Calculated properties

compound  symmetry  theory  result
triclinic TlUH2Br8  P-1  r2SCAN+rVV10  CBM effective mass 10.00 mₑ
tetragonal LaFeGeN  P4/nmm  r²SCAN  absolute value of eQV_zz/h at the nitrogen nucleus 1.32 MHz; max. NQR freq. (N) 0.987 MHz